Calculations on Si-doped AlP (F-43m, 6.25% of Al sites substituted, 1.5×10²¹ cm⁻³) (periodic charge-neutral doping, pristine r2SCAN lattice constants, SOC not included) with r2SCAN (remark: the same calculation in HSE06 missed its lab check) yield a calculated change in the band gap on doping (between the host-like band edges) of -0.034 eV.